When tetragonal AuMg₄Ge [#123] is calculated with r2SCAN, the DOS(EF) (with SOC) is 0.32 per eV per atom.
We ran r2SCAN on VAuGa2 [P4/mmm] and found that its DOS(EF) (with SOC) is 0.37 per eV per atom.
When orthorhombic Zn₂Y₇Te₂ [#44] is calculated with r2SCAN, the DOS(EF) (with SOC) is 0.68 per eV per atom.
We ran r2SCAN on tetragonal Sn₈RhSr₂ [#123] and found that its DOS(EF) (with SOC) is 0.25 per eV per atom.
When monoclinic ZrUK₂S₄ [#10] is calculated with r2SCAN, the DOS(EF) (with SOC) is 0.50 per eV per atom.
We ran r2SCAN on tetragonal NiTi₁₀Sb₅ [#97] and found that its DOS(EF) (with SOC) is 0.69 per eV per atom.
When tetragonal Sn₂GaCoTe [#123] is calculated with r2SCAN, the DOS(EF) (with SOC) is 0.13 per eV per atom.
We ran r2SCAN on tetragonal Al₂Cu₂Pt₂TiSc [#115] and found that its DOS(EF) (with SOC) is 0.47 per eV per atom and its cohesive energy per atom with spin-orbit coupling (SOC) is 5.05 eV atom⁻¹.
When hexagonal NbTa₂B₆ [#191] is calculated with r2SCAN, the DOS(EF) (with SOC) is 0.34 per eV per atom and the cohesive energy per atom with spin-orbit coupling (SOC) is 7.21 eV atom⁻¹.
We ran r2SCAN on Ta3WCr8 [P3m1] and found that its DOS(EF) (with SOC) is 0.94 per eV per atom and its cohesive energy per atom with spin-orbit coupling (SOC) is 4.71 eV atom⁻¹.
We ran r2SCAN on TiPd12Sn3 [P4/mmm] and found that its DOS(EF) (with SOC) is 0.24 per eV per atom.
When tetragonal Pu₃O₄Te [#123] is calculated with r2SCAN, the DOS(EF) (with SOC) is 0.59 per eV per atom.
We ran r2SCAN on orthorhombic Pt₂Pd₃Mn₃ [#65] and found that its DOS(EF) (with SOC) is 0.43 per eV per atom.
We ran r2SCAN on hexagonal Sn₅Rh₆B₂ [#189] and found that its DOS(EF) (with SOC) is 0.25 per eV per atom.
We ran r2SCAN on La3UZr2N6 [C2/m] and found that its DOS(EF) (with SOC) is 0.32 per eV per atom.
We ran r2SCAN on tetragonal IrFeHf₂ [#123] and found that its DOS(EF) (with SOC) is 0.45 per eV per atom and its cohesive energy per atom with spin-orbit coupling (SOC) is 6.38 eV atom⁻¹.
We ran r2SCAN on orthorhombic Au₄Pd₃Y [#71] and found that its DOS(EF) (with SOC) is 0.37 per eV per atom.
When TbIr4B4 [P42/n] is calculated with r2SCAN, the DOS(EF) (with SOC) is 0.25 per eV per atom.
When trigonal Cr₈NbTa₃ [#156] is calculated with r2SCAN, the DOS(EF) (with SOC) is 0.82 per eV per atom and the cohesive energy per atom with spin-orbit coupling (SOC) is 4.64 eV atom⁻¹.
When YPtGa2Al4 [P4/mmm] is calculated with r2SCAN, the DOS(EF) (with SOC) is 0.17 per eV per atom.
We ran r2SCAN on Hf2RuZn [P4/mmm] and found that its DOS(EF) (with SOC) is 0.27 per eV per atom and its cohesive energy per atom with spin-orbit coupling (SOC) is 5.43 eV atom⁻¹.
We ran r2SCAN on cubic AlCuAu₂ [#225] and found that its DOS(EF) (with SOC) is 0.25 per eV per atom.
When orthorhombic InAu₂Mg₈ [#44] is calculated with r2SCAN, the DOS(EF) (with SOC) is 0.30 per eV per atom.
When monoclinic ZnAu₃Cu [#15] is calculated with r2SCAN, the DOS(EF) (with SOC) is 0.26 per eV per atom.